When In4AuRh [P4/mmm] is calculated with r²SCAN+SOC, the E_form is -0.38 eV per atom. We ran PBEsol on ZnAg4Sr2Ge3 [P-4m2] and found that its E_form is -0.31 eV per atom. When GaInTiHf [P4mm] is calculated with r2SCAN, the E_form is -0.37 eV per atom. When NbAs [I4_1md] is calculated with RPA@r²SCAN, the E_form is -0.78 eV per atom. When Pt2Ni3Co3 [Pmmm] (superlattice with 1/1 periodicity) is calculated with MACE-MPA-0 (machine-learned potential), the E_form is -0.06 eV per atom. We ran HSE06 on RuNb5SiGe [P-4m2] (superlattice with 2/2 periodicity) and found that its E_form is -0.55 eV per atom. When Ag4SiGeS2Te4 [Cm] (superlattice with 1/1 periodicity) is calculated with optB88-vdW (remark: doubtful: it includes the strain energy of another functional's geometry), the E_form is -0.07 eV per atom. When Cu2AuGaSe4 [I-42m] is calculated with HSE06 (remark: doubtful: it includes the strain energy of another functional's geometry), the E_form is -0.28 eV per atom. When HfScNb2 [Cmm2] is calculated with r2SCAN, the E_form is 0.12 eV per atom. We ran r²SCAN+rVV10 on HfV2MoN2 [Imm2] (remark: doubtful: it includes the strain energy of another functional's geometry) and found that its E_form is -0.91 eV per atom. When orthorhombic TaLaO4 is calculated with r2SCAN, the E_form is -3.56 eV per atom. When Al4Au3Ba2As [P-4m2] is calculated with optB88-vdW (remark: doubtful: it includes the strain energy of another functional's geometry), the E_form is -0.69 eV per atom. When Mg2Pt2AlGa [P-3m1] (2 + 2 superlattice) is calculated with PET-OMat-S (machine-learned potential), the E_form is -0.74 eV per atom. When Co2Ta [Fd-3m] is calculated with LDA (remark: doubtful: it includes the strain energy of another functional's geometry), the E_form is -0.30 eV per atom. When BiInMnZr3Hf3 [P-6] (superlattice with 1/1 periodicity) is calculated with LDA (remark: doubtful: it includes the strain energy of another functional's geometry), the E_form is -0.19 eV per atom. When InS [Pnnm] is calculated with r2SCAN, the E_form is -0.70 eV per atom. As measured, it has a formation enthalpy of -133.9 kJ/mol (298 K). When Pt2Ge2TeSe [P21] (4 + 4 superlattice) is calculated with r2SCAN, the E_form is -0.53 eV per atom. When L12 TiPt3 [Pm-3m] is calculated with HSE06, the E_form is -1.01 eV per atom. We ran PET-OMat-S (machine-learned potential) on Ca2ZnCdP2 [P2/m] (2 + 2 superlattice) and found that its E_form is -0.72 eV per atom. When RhZr2 [I4/mmm] is calculated with revTPSS (remark: doubtful: it includes the strain energy of another functional's geometry), the E_form is -0.55 eV per atom. We ran SCAN on ZrTe [P-6m2] and found that its E_form is -1.01 eV per atom. We ran PET-OMat-S (machine-learned potential) on ScN [P4_2/mnm] and found that its E_form is -1.72 eV per atom. In experiments on ScN (NaCl type, Fm-3m), the formation enthalpy is -297.9 kJ/mol (298 K). We ran LDA on AuAg2 [P-3m1] and found that its E_form is -0.03 eV per atom. We ran r2SCAN on AlNiCoTa [R-3m] (superlattice with 2/2 periodicity) and found that its E_form is -0.47 eV per atom. When CuMoNb2 [P4/mmm] is calculated with PBEsol, the E_form is 0.01 eV per atom. When BiAl3Te2 [I4/mmm] is calculated with PET-OMAD-S (machine-learned potential), the E_form is -0.11 eV per atom. When TaTiSi [P4/mbm] (1 + 1 superlattice) is calculated with PET-MAD-S 1.6 (machine-learned potential), the E_form is -0.70 eV per atom. When WMoBa2O8 [P2/c] (superlattice with 2/2 periodicity) is calculated with r2SCAN, the E_form is -2.84 eV per atom. When TiMoSe2Te2 [P3m1] is calculated with rSCAN (remark: doubtful: it includes the strain energy of another functional's geometry), the E_form is -0.72 eV per atom. When TiZrNb2Si4 [Pm] is calculated with SevenNet-0 (machine-learned potential), the E_form is -0.76 eV per atom. We ran r2SCAN on Zn4Au6NbTa [P4/mmm] (superlattice with 2/2 periodicity) and found that its E_form is -0.19 eV per atom. We ran SevenNet-l3i5 (machine-learned potential) on BiNiRhSrSb [P4/nmm] (superlattice with 1/1 periodicity) and found that its E_form is -0.54 eV per atom.